Crystal; System; Functional; Remark; Net spin on all the O atoms [electrons]; Net spin on all the P atoms [electrons]; Net spin on all the Si atoms [electrons]
α-quartz SiO2; P_Si, 0 charge state, S = 1/2, symmetry close to C2; HSE06; this charge is never the stable one; 0.46; 0.53; 0.01